Calculated properties

| Formula | Symmetry | Case | Functional | Electron affinity χ [eV] |
|---|---|---|---|---|
| half-Heusler lithium magnesium nitride | - | (110) surface, 7.0 Å thin film | r2SCAN+rVV10 | 2.63 |
| ZnCd3S3Se | Cm | (010) surface, 4.1 Å thin film | HLE16 | 4.09 |
| AgBS2 | - | (001)-cut slab, ca. 9 Å thick, in the ordered crystal's own setting, outermost S sites occupied by O | HSE12 | 3.92 |
| strontium scandium copper telluride (SrScCuTe3) | Cmcm | (110) surface, 12.1 Å thin film | hybrid DFT (HSE06) | 3.47 |